Simulation summary

Q: What does r2SCAN+rVV10 give for the reaction O-H* + Ga(NMe2)3 → O-Ga(NMe2)2* + HNMe2 (first ligand exchange) on hydroxylated α-Al₂O₃(0001) with 15.3 bridging OH per nm² (1.37 nm² cell) (remark: this method missed its lab check on barriers; a lower path may exist)?
A: The activation energy from the adsorbed state is 0.56 eV and the E_TS relative to the separated reactants is -1.16 eV.

Task: estimate the optB88-vdW//rev-vdW-DF2 result for dissociation of adsorbed HCN into CH* and N* on Al-terminated NiAl(100) (remark: the same calculation in rev-vdW-DF2 missed its lab check).
Answer: transition-state energy relative to the adsorbed reactant 1.32 eV and transition-state energy referenced to the vapour-phase reactant -1.20 eV

Task: estimate the binary-encounter-Bethe (BEB) theory on G0W0 levels//ωB97X-D3(BJ) result for gaseous SbCl3(SMe2) (name: trichloro(dimethyl sulfide)antimony) (remark: this method missed its lab check).
Answer: peak electron-impact total ionization cross section (TICS) 25.5 Å²

Q: What does DD-r2SCAN give for the (Si_C–V_C) defect complex in cubic diamond (carbon) (net spin 2 μB at charge 0 and 1 μB at charge -1) (remark: such values missed their lab check)?
A: The E_em^vert (e⁻ capture, initial q = 0) is 3.81 eV, the optical ionization energy (vertical) for electron detrapping from charge -1 is 4.13 eV, the vertical emission energy for recombination of a valence band hole with the defect in charge state -1 is 1.45 eV and the vertical photoionisation energy for hole release from charge state 0 is 1.78 eV.

Q: What does r2SCAN+rVV10 give for a WSSe/WSSe bilayer in AbA AbA stacking whose lower layer has its S side up and upper layer its S side down, sequence Se-W-S then S-W-Se from the bottom (under a vertical pressure of 2 GPa, sites lettered from the bottom, anions in capitals) (remark: not checked against measurements)?
A: The relative stacking enthalpy (AbA BcB set to zero) is 137.87 meV per unit cell and the van der Waals gap (distance between facing atomic planes) is 3.458 angstrom.

Task: estimate the HSE06 on r2SCAN geometries result for Cd-doped GaAlAs₂ (P-4m2, 1.4×10²¹ cm⁻³, 12.5% of Al sites substituted) (ordered alloy, periodic array of neutral dopants, at the undoped r2SCAN lattice, no spin-orbit coupling) (remark: this method missed its lab check).
Answer: computed change in E_g with doping (host-like valence edge to host-like conduction edge) -0.136 eV

Task: estimate the r2SCAN ΔSCF on r2SCAN+rVV10 geometries result for a surface O atom (bonded to H, and to S of the adsorbate; accepting an H bond from O, donating an H bond to O; 0.7 Å above the adsorbate-free surface's top heavy atom) beside reacted atomic S (turned into HOS (with OH from the slab, on Si)) on silanol-terminated α-quartz SiO₂(0001) slab (geminal SiOH: 9.7 nm⁻²) (coverage 0.70 per nm²) (remark: its lab check passed, but had no case like this; other products may be lower).
Answer: O 1s binding energy (referenced to the vacuum level of the adsorbate-free surface, calibrated to one measured line) 538.61 eV, oxygen 1s core-electron binding energy shift (ΔCEBE) from the same level in the substrate 0.60 eV, initial-state contribution to the substrate-referenced oxygen 1s binding-energy shift 0.71 eV and O 1s XPS shift due to final-state effects, measured from the substrate's own peak -0.11 eV

Q: What does optB88-vdW//rev-vdW-DF2 give for the reaction Zr(MeCp)(CH3)* → Zr(MeCp)* + CH3* on Al-terminated D023-ZrAl3(110) (remark: this method puts whole depositions too far uphill)?
A: The reaction energy for separately adsorbed reactants and products is -0.14 eV.

Task: estimate the r²SCAN result for a Zn atom (with a share of the trapped electrons; neighbours O at 1.79, 1.83 and 2.50 Å; nearest metal Zn at 2.81 Å; 2.21 Å from the defect) at an O vacancy (charge 0; the missing O was bonded to 1 Ga and 2 Zn; nearest metals Ga at 1.5 Å, Zn at 1.5 Å, Zn at 2.2 Å, Zn at 3.2 Å and Zn at 3.6 Å) in amorphous Ga-Zn mixed oxide with a molar Ga-to-Zn ratio of 1:5 (remark: such values missed their lab check; a learned potential made the glass).
Answer: ⁶⁷Zn C_Q -56.9 MHz and asymmetry parameter η of the electric field gradient tensor 0.03

Q: What does ωB97M-V/SMD//B3LYP-D4 give for the aqueous oxidation of the Si-B bond of Si(OH)3-BH3⁻ (a cluster model of boron-doped silicon) by HO2⁻ (3 further explicit waters, etchant at 1 mol/L, one-step oxidation) (remark: this method missed its lab check; the change with temperature is unreliable; continuum solvation is poor at so high a charge)?
A: The ΔG‡ at 80 °C (maximum rise in G from the reactants or any prior minimum) is 94.2 kJ/mol and the common logarithm of the transition-state theory (TST) rate per bond per second in 1 molar etchant at 80 °C is -1.1.

Q: What does r2SCAN molecular dynamics give for a recoil event initiated on the nitrogen sublattice of Si₃N₄ (silicon nitride) (β-Si3N4 structure, on a threefold axis, bonded to 3 Si, 182-atom cell at 0 K, kicked about 3° off the line of one of its bonds, towards that neighbour, 3° from pointing at a bonded neighbour, 87° from the c axis, on a line that passes 0.1 Å from the Si atom 1.7 Å ahead, one trajectory after a recoil of 51.4 eV)?
A: The kinetic energy of the primary knock-on atom at 293.02 fs is 0.23 eV and the kinetic energy of the primary knock-on atom at 439.25 fs is 0.23 eV.

Task: estimate the r²SCAN result for C substituting for N at the (11-21) twin boundary in WC-type TaN (most stable site, one solute atom per 0.66 nm²).
Answer: minimum C-Ta distance from the solute 2.19 angstrom, minimum C-N distance from the solute 2.82 angstrom, Q_Bader(C solute) -1.75 e and C solute Voronoi volume 10.8 Å^3

Q: What does HSE give for the (Ta_Hf–Hᵢ) defect complex in baddeleyite-type hafnium oxide (charge -1, spin 1/2, about C1 symmetry, nucleus: Hf with 7 O at 2.01 to 2.28 Å, 3.9 Å from the atom with the most spin) (remark: hardly checked against measurements for such a metal; the isotropic part lacks core polarization)?
A: The hafnium-177 hyperfine interaction tensor eigenvalue closest to zero is 6.50 MHz, the ¹⁷⁷Hf principal hyperfine coupling constant (middle by magnitude) is 6.62 MHz and the ¹⁷⁷Hf principal hyperfine coupling constant (largest in magnitude) is 7.75 MHz.

Task: estimate the PBEsol ΔSCF on r2SCAN+rVV10 geometries result for a C atom (in C4F6; bonded to 2 F and C, and to N of the surface; one of 2 alike) of reacted hexafluorobutadiene (turned into C4H4F6N2 (with H4N2 from the slab, on Si)) on (NH₂ + H)/Si(100)-(2×1) (one pair per dimer, all NH₂ on one side of the row) (coverage 0.85 per nm²) (remark: not checked against measurements; other products may be lower).
Answer: C 1s XPS chemical shift referenced to the C atom bonded to C and 2 F in the free C₄F₆ molecule -1.60 eV

Task: estimate the LAK on r2SCAN geometries result for an O atom (bonded to 3 Ga; 3.87 Å from the defect) at interstitial H (charge +1; as a hydroxyl; nearest metals Ga at 2.4 Å, Ga at 2.7 Å, Ga at 3.1 Å, Ga at 3.3 Å and Ga at 3.3 Å) in non-crystalline Ga₂O₃ (remark: such values missed their lab check; a learned potential made the glass).
Answer: NQCC C_Q for ¹⁷O 4.27 MHz

Q: What does ωB97X-D3(BJ) give for gaseous Nb(NH2)3Cl2?
A: The electric dipole moment is 4.93 D.

Q: What does HSE give for a Sb_Hf center in ordered Hf₀.₅Zr₀.₅O₂ (No. 7) (polar orthorhombic phase, Hf and Zr in alternate (001) planes, charge 0, spin 1/2, about C1 symmetry, nucleus: O with 1 Hf at 2.06 Å and 2 Zr at 2.06 to 2.18 Å, 2.59 Å from the atom with the most spin) (remark: this charge is never the stable one)?
A: The ¹⁷O A_iso is -32.6 MHz, the ¹⁷O anisotropic hfi parameter (A∥ − a)/2 is -5.39 MHz, the ¹⁷O C_Q is -1.28 MHz, the η_Q is 0.43, the net unpaired spin inside the atomic Voronoi polyhedron is 0.046 electrons and the integrated s spin density inside the atomic PAW sphere is 0.004 electrons.

Task: estimate the ωB97M-V/SMD//B3LYP-D4 result for the intermediate in the aqueous cleavage of the Ge-Ge bond of Ge(GeH3)(OH)2-GeH3 (a cluster model of germanium) by water (2 further explicit waters, in pure water, direct path with no adduct; at this point: with the bond broken and a new group on the center).
Answer: partial charge on the central Ge from IAO population analysis 1.35 e and IAO charge q(Ge) of the leaving atom -0.34 e

Task: estimate the B3LYP-D4/C-PCM result for the first intermediate of the wet-etch step in which aqueous F⁻ breaks the Si-Si bond of Si(OH)₃-Si(SiH₃)₃ (cluster model of silicon) (3 further explicit waters, etchant at 1 mol/L, associative path; at this point: adduct).
Answer: internuclear distance of the scissile Si–Si bond to the leaving group 2.361 angstrom, Si-F bond length (entering group) 1.781 angstrom and entering group–reaction centre–leaving group bond angle 87 deg

Q: What does DD-PBE0 on HSE06 geometries give for a Co_Ti center in rutile titanium dioxide (charge -2, spin 3/2, about D2h symmetry, nucleus: Co with 6 O at 2.05 to 2.08 Å, part of the defect and with the most spin) (remark: transition-metal guests' couplings missed their lab check; the orbital term is left out, and may be large)?
A: The ⁵⁹Co Fermi contact coupling constant is -158 MHz and the axial part (A_∥ − A_iso)/2 of the ⁵⁹Co hyperfine coupling is -24.7 MHz.

Task: estimate the LAK on r2SCAN geometries result for a Zn atom (bonded to 3 O; to 4 O without the defect; 1.80 Å from the defect) at an O vacancy (charge 0; the missing O was bonded to 4 Zn; nearest metals Zn at 1.7 Å, Zn at 1.8 Å, Zn at 1.9 Å, Zn at 2.1 Å and Zn at 3.2 Å) in amorphous In-Zn mixed oxide with a molar In-to-Zn ratio of 1:5 (remark: such values missed their lab check; a learned potential made the glass; it may ionize in a larger cell).
Answer: ⁶⁷Zn C_Q -8.6 MHz

Q: What does r²SCAN give for an unsupported nanowire of diameter 0.65 nm with its axis along [0001], made of Ta₂N (ditantalum nitride) (No. 164) (12 atoms per repeat, as Ta8N4) (remark: not checked against measurements; magnetic here, unlike the bulk, perhaps spuriously)?
A: The per-atom excess energy E_exc vs. bulk (0 K) is 1.526 eV per atom and the excess energy normalized by the nominal surface area at 0 K is 2.95 J/m2.

Task: estimate the r2SCAN+rVV10 result for the reaction GaCl3(g) → GaCl2* + Cl* (dissociative adsorption) at two atoms of one trimer (bare As and bare As) on clean InAs(111)B-2×2 (1.92 nm² cell).
Answer: Ga–As distance for the bond formed in the reaction, in the product 2.43 angstrom and Cl–As distance for the bond formed in the reaction, in the product 2.21 angstrom

Q: What does HSE06 (relaxed in HSE06) + transition-state theory with r2SCAN prefactors give for an O vacancy holding one H in amorphous In-Ga-Zn oxide (In:Ga:Zn = 2:1:2) (mean over sites) (remark: a learned potential made the glass; not checked against measurements; in r2SCAN it would probably ionise first at some sites)?
A: The lg(k/s⁻¹) at 100 °C of the lowest-barrier reaction turning metal-bound H into hydroxyl, q = +1 is -2.4 and the lg(k/s⁻¹) at 250 °C of the lowest-barrier reaction turning metal-bound H into hydroxyl, q = +1 is 2.0.

Q: What does r²SCAN give for HfSi₂ (hafnium disilicide) (No. 63) (C49 structure, axes c < a < b, in shear on (010) along [001], other stresses relaxed)?
A: The energy increase ΔE relative to the unsheared crystal at 1.4% shear strain is 1.1 meV per atom, the energy increase ΔE relative to the unsheared crystal at 3.5% shear strain is 7.0 meV per atom, the energy increase ΔE relative to the unsheared crystal at 7% shear strain is 27.8 meV per atom, the energy increase ΔE relative to the unsheared crystal at 10.5% shear strain is 61.8 meV per atom, the energy increase ΔE relative to the unsheared crystal at 14% shear strain is 107.2 meV per atom and the energy increase ΔE relative to the unsheared crystal at 17.5% shear strain is 159.8 meV per atom.

Q: What does RPBE give for W_Sc substitutional defect at the coincidence-site interface of Al₃Sc(111) and N-terminated WC-structured TaN(0001) (one solute atom per 0.87 nm², matched at 1:4 surface cells, rotated by 0°, TaN strained by -1.6% and -1.6%) (remark: not checked against measurements; an idealized interface, with no sites tried inside the TaN)?
A: The energy change on moving the solute from a substitutional site in bulk Al₃Sc to the most stable segregation site is -0.37 eV.

Q: What does r2SCAN+rVV10 give for the reaction Zr-O + HBr → Zr-Br + H-O of one molecule with one Zr-O bond in glassy ZrO₂ (at one 2.01 Å bond picked for a low product, with the attacked Zr bonded to 7 O, and the leaving O to 2 Zr at an angle of 146° to the bond, in the product) (remark: a learned potential made the glass; other bonds change too; the molecule falls apart with no barrier; the attacked bond doesn't fully break)?
A: The attacked-Zr Bader charge is 2.69 e, the QTAIM charge of the leaving O atom is -1.32 e, the Bader charge on the Br atom of the molecule is -0.63 e and the Bader charge of the transferred hydrogen is 0.61 e.

Task: estimate the harmonic transition-state theory on RPBE//rev-vdW-DF2 result for the reaction TiBr4* + SiI3* → TiBr3* + SiBrI3* on Si-terminated TiSi(210) (axes b < c < a) (remark: an adsorbate has partly split; close to its periodic image, so may depend on the cell's size).
Answer: log10 k_fwd (s⁻¹ per site, unit coverages) at 200 °C 3.1, log10 k_fwd (s⁻¹ per site, unit coverages) at 300 °C 4.7, log10 k_fwd (s⁻¹ per site, unit coverages) at 400 °C 5.8 and log10 k_b (s⁻¹ per site, unit coverages) at 300 °C 4.2

Task: estimate the GGA-PBEsol result for Nb diffusion in bulk bcc Mo (remark: the same calculation in r2SCAN missed its lab check).
Answer: Arrhenius activation energy for diffusion, including any point-defect formation term 4.26 eV

Q: What does r2SCAN with a full core hole give for an O atom (neighbours Zn at 1.92 Å (which has 4 O), In at 2.04 Å (5 O), In at 2.06 Å (6 O)) in amorphous 2:1:3 indium-gallium-zinc oxide (defect-free, quenched sample 1, 1 eV broadening, energy scale calibrated to ZnO's measured peak) (remark: such values missed their lab check; a learned potential made the glass)?
A: The leading-edge position of the O K-edge XAS at σ_abs = 0.25 Mb is 531.29 eV, the center of gravity of the O K-edge absorption from 528 to 548 eV is 538.52 eV, the photon energy of the 1st of 3 absorption maxima at the oxygen K edge is 534.6 eV, the photon energy of O K-edge absorption peak 2 of 3 is 536.7 eV and the hν at O K-edge XAS peak 3 of 3 is 538.8 eV.

Q: What does rev-vdW-DF2//r2SCAN+rVV10 give for the reaction O(surface) + H2S(g) → S(surface) + H2O(g) on initially bare rutile SnO2(110), after replacing 2.3 O per nm² by S (1.29 nm² cell) (remark: not checked against measurements; sensitive to the slab's thickness)?
A: The mean reaction energy between zero coverage and this coverage is -0.62 eV and the ΔE_r averaged over the coverage interval starting at 1.6 nm⁻² and ending at this coverage is -0.54 eV.

Task: estimate the transition-state theory on r2SCAN+rVV10 result for the reaction WF5* → WF4* + F* (further dissociation; following WF6 → WF5* + F*; the grafted W is bonded to one Ge of the surface) on clean buckled-dimer Ge(100)-p(2×2) (1.28 nm² cell) (remark: not checked against measurements).
Answer: log10 of the rate coefficient for crossing the barrier, in s⁻¹, at 100 °C 4.6, log10 of the rate coefficient for crossing the barrier, in s⁻¹, at 200 °C 6.3, log10 of the rate coefficient for crossing the barrier, in s⁻¹, at 300 °C 7.4 and log10 of the rate coefficient for crossing the barrier, in s⁻¹, at 400 °C 8.2